Simulation summary

Sc4BBrCl4 (C2/m), (010) surface, 7.1 Å film by HSE06 -> ionization potential 2.63 eV
K$_2$LiRhF$_6$ (Fm$\bar{3}$m) by r2SCAN -> volume 12.8 Å³ per atom
NiCu$_2$Si (I$\bar{4}$m2) by HSE06 -> computed band gap 0.00 eV
Ca$_8$Ir$_8$SO$_{27}$ (C2) by r2SCAN -> lattice constant a 10.30 Å, lattice constant b 10.20 Å, lattice constant c 10.31 Å
MoRh2 (Pnma), Fe substituting for Rh (site 1 of 2), 1 in 16 by BEEF-vdW (remark: doubtful: it includes the strain energy of another functional's geometry) -> substitution energy 0.71 eV
RuCuAl$_4$, (100)-oriented film, about 12 Å thick, with nickel in place of the outermost aluminum by HSE06 -> work function 4.62 eV
TiRu$_6$Al$_5$ (Cmmm), (010) surface, 19.0 Å thick film by r2SCAN -> work function 4.72 eV
Sc2Pt4AlSi (Amm2), (010) surface, 7.1 Å film by r2SCAN -> work function 4.00 eV